DFT results

| Formula | Symmetry | Case | Theory | Surface energy γ [J m⁻²] |
|---|---|---|---|---|
| intermetallic Y4PdZn2Al(10-10) surface | No. 166 | 5.7 Å film | PBEsol | 1.31 |